1. iridium disulfide(01-1) slab (space group P-1, No. 2): r²SCAN surface energy σ 0.1 J m-2
2. BaGeAs<sub>2</sub>(110) slab (space group I-42d, No. 122): r²SCAN surface energy σ 0.4 J m-2
3. indium gallium nitride InGa<sub>3</sub>N<sub>4</sub> (space group Pmn2<sub>1</sub>, No. 31), (100) slab: r²SCAN surface energy σ 1.8 J m-2
4. Na<sub>3</sub>PtAg<sub>2</sub>Sn<sub>3</sub> intermetallic (space group Cmc2<sub>1</sub>, No. 36), (001) slab: r²SCAN surface energy σ 0.5 J m-2
5. strontium hexagallate magnetoplumbite(10-13) slab: r²SCAN (remark: may be polar) surface energy σ 1.8 J m-2
6. HgZnSn2P4 (space group I-4), (211) surface: r²SCAN surface energy σ 0.7 J m-2
7. tantalum niobium telluride Ta<sub>4</sub>Nb<sub>3</sub>Te<sub>14</sub> (space group P3, No. 143), (0001) slab: r2SCAN+rVV10 surface energy σ 0.2 J m-2
8. LiFeIr<sub>3</sub>Al intermetallic (space group P-6, No. 174), (0001) slab: r²SCAN surface energy σ 2.0 J m-2
9. LiRuRhSn intermetallic (space group F-43m, No. 216), (311) slab: r2SCAN+rVV10 surface energy σ 1.8 J m-2
10. zirconium titanate(112) slab (space group I-4m2, No. 119): r2SCAN+rVV10 surface energy σ 1.3 J m-2
11. Ba<sub>6</sub>RuPo<sub>2</sub>(331) slab (space group Fm-3m, No. 225): r2SCAN+rVV10 surface energy σ 0.4 J m-2
12. manganese iron silicide MnFe<sub>3</sub>Si<sub>4</sub> (space group R3, No. 146), (2-1-13) slab: r²SCAN surface energy σ 2.1 J m-2
13. magnesium cadmium sulfide Mg<sub>3</sub>CdS<sub>4</sub> (space group P-43m, No. 215), (110) slab: r²SCAN surface energy σ 0.6 J m-2
14. copper scandium hafnium nitride CuScHf<sub>2</sub>N<sub>4</sub> (space group P-3m1, No. 164), (01-12) slab: r²SCAN surface energy σ 1.5 J m-2
15. actinium aluminum nitride Ac<sub>3</sub>AlN (space group Pm-3m, No. 221), (221) slab: r²SCAN surface energy σ 0.9 J m-2
16. Pu2C3-type lanthanum sesquicarbide(111) slab: r²SCAN (remark: perhaps lowered by a distortion) surface energy σ 1.0 J m-2
17. Mo<sub>2</sub>SiC(20-21) slab (space group P6<sub>3</sub>/mmc, No. 194): r²SCAN surface energy σ 1.5 J m-2
18. Y<sub>6</sub>Mg<sub>6</sub>N<sub>4</sub>Se<sub>7</sub>Br<sub>2</sub>F<sub>2</sub>(023) slab (space group C2/m, No. 12): r²SCAN surface energy σ 0.7 J m-2
19. sodium orthotitanate(110) slab (space group Cmcm, No. 63): r²SCAN surface energy σ 0.5 J m-2
20. monoclinic RhBi<sub>2</sub>(100) slab: r2SCAN+rVV10 surface energy σ 1.0 J m-2
21. Mg2BeZn3P4 (space group P-3m1), (10-10) surface: r²SCAN surface energy σ 0.7 J m-2
22. rubidium yttrium titanium oxide RbYTi<sub>2</sub>O<sub>6</sub> (space group P4/mmm, No. 123), (001) slab: r²SCAN (remark: may be polar) surface energy σ 1.6 J m-2
23. Tl<sub>2</sub>SnAs<sub>2</sub>O<sub>6</sub>(0001) slab (space group P-3m1, No. 164): r2SCAN+rVV10 surface energy σ 0.2 J m-2
24. Ca4As2O (space group I-42d), (100) surface: r2SCAN+rVV10 (remark: may be polar) surface energy σ 1.0 J m-2
25. FePd<sub>5</sub> intermetallic (space group Cmmm, No. 65), (151) slab: r²SCAN surface energy σ 1.7 J m-2
26. Li2Ag8Pb5Mg5S20 (space group I-4), (101) surface: r2SCAN+rVV10 (remark: may be polar) surface energy σ 0.6 J m-2
27. titanium tungsten boride TiW<sub>2</sub>B<sub>4</sub> (space group Pmma, No. 51), (110) slab: r²SCAN surface energy σ 2.7 J m-2
28. titanium osmium germanide Ti<sub>4</sub>Os<sub>5</sub>Ge (space group P4/m, No. 83), (211) slab: r²SCAN surface energy σ 2.8 J m-2
29. hafnium titanium nitride HfTi<sub>4</sub>N<sub>5</sub> (space group P6<sub>3</sub>/mmc, No. 194), (10-17) slab: r²SCAN surface energy σ 2.1 J m-2
30. Cd<sub>2</sub>GeTe<sub>4</sub>(112) slab (space group P-42m, No. 111): r2SCAN+rVV10 surface energy σ 0.5 J m-2
31. thorium chromium carbide Th<sub>2</sub>Cr<sub>2</sub>C<sub>3</sub> (space group C2/m, No. 12), (111) slab, spin-paired calculation: GGA-PBEsol surface energy σ 2.0 J m-2
32. In3AlO6 (space group Pna21), (100) surface: r²SCAN surface energy σ 1.4 J m-2